Within PW91, Cd3HgSe2S2 (Pm) (remark: doubtful: it includes the strain energy of another functional's geometry) is found to have a mixing energy relative to Cd3HgSe4 and Cd3HgS4 in the Pm structure of 3.902 meV/atom.